Simulation summary

| crystal | symmetry | system | lab value | functional | remark | result |
|---|---|---|---|---|---|---|
| tetragonal TiZn2O4 | No. 95 | - | formation enthalpy = -1649.8 kJ/mol (tetragonal, 298 K) | r2SCAN | - | ΔEf -2.4 eV/atom |
| ZnCd3Se8 | R-3 | - | - | PBEsol | doubtful | low-frequency dielectric constant 21 |
| Ca3HfSn2N6 | C2/m | - | - | WC | - | calculated bandgap energy 1.5 eV |
| monoclinic SnZnBa2 | No. 11 | (010) facet, thickness t = 7.2 Å | - | r2SCAN | - | workfunction 2.7 eV |
| AlB2-type HfB2 | P6/mmm | Re substituting for Hf, 1 in 8 | - | TM | - | substitution energy 3.8 eV |
| tetragonal Ir4RuY5 | No. 123 | (110) facet, thickness t = 4.8 Å | - | r²SCAN+SOC | - | workfunction 3.3 eV |
| orthorhombic AlGa2Mg3 | No. 72 | (010) facet, thickness t = 21.3 Å | - | rev-vdW-DF2 | doubtful: it includes the strain energy of another functional's geometry | surface energy σ 0.8 J/m2 |
| Sc2CuSe | Cmcm | - | - | PBEsol | - | ΔEf -1.0 eV/atom |
| monoclinic Sn6Ge9Si | No. 8 | Vac_Ge^{0} (site 9 of 9), simulation box of 32 atoms | - | LDA | - | density of states within about 0.4 eV of the Fermi energy 0.221 states/eV per atom |
| hexagonal Nb3Ta4 | No. 191 | - | - | rev-vdW-DF2 | - | density of states within about 0.4 eV of the Fermi energy 1.006 states/eV per atom |
| monoclinic GaBAl3N5 | No. 8 | - | - | MS2 | doubtful: it includes the strain energy of another functional's geometry | ΔE_mix vs. Imm2 Ga2Al3N5 and Imm2 B2Al3N5 41.68 meV per atom |
| rhombohedral Cr2Ti2C3N | No. 166 | Vac_Ti^{0}, simulation box of 32 atoms | - | HSE06 | - | density of states within about 0.4 eV of the Fermi energy 0.200 states/eV per atom; spin polarization P close to the Fermi level 43.64 %; total spin magnetic moment of the cell 13.78 μB; largest local magnetic moment (spin contribution) 2.176 μB |
| tetragonal In6Ir4Sr | No. 121 | - | - | PET-OMat-S (machine-learned potential) | - | Voigt–Reuss–Hill shear modulus 29.56 GPa; Young's modulus (Voigt–Reuss–Hill average) 80.40 GPa; single-crystal elastic constant C11 138.0 GPa; single-crystal elastic constant C12 66.32 GPa; single-crystal elastic constant C13 79.80 GPa; single-crystal elastic constant C33 135.0 GPa |
| HfZrIr6 | P4/mmm | Ti substituting for Zr, 1 in 4 | - | r2SCAN | - | density of states within about 0.4 eV of the Fermi energy 0.704 states/eV per atom |
| Ga6P5As | P31m | (10-10) surface, 5.8 Å film | - | SOGGA | doubtful: it includes the strain energy of another functional's geometry | surface energy σ 0.8 J/m2 |
| tetragonal TaP | No. 109 | Zr_Ta, sublattice concentration 1/18 | - | r2SCAN | - | substitution energy -0.5 eV |